{"compound": "fluorinated HfO2(001) (monoclinic), 7.6 bridging F nm⁻², after adsorption of 5.7 HF nm⁻²", "system": "1.05 nm² surface cell", "method": "r²SCAN+rVV10", "remark": "a rebuilt layer, which a real surface needn't reach; the starting surface has a lower form", "mean net atomic charge (Bader) before modification, surface Hf that gains 1 added F neighbours [e]": 2.74, "post-modification mean Bader charge of surface Hf bound to 1 added F [e]": 2.81, "⟨d⟩ before modification (intact back bonds to F and O, surface Hf receiving 1 added F) [angstrom]": 2.107, "mean interatomic distance along the retained back-bonds between surface Hf bound to 1 newly introduced F and its F and O neighbours, following modification [angstrom]": 2.145}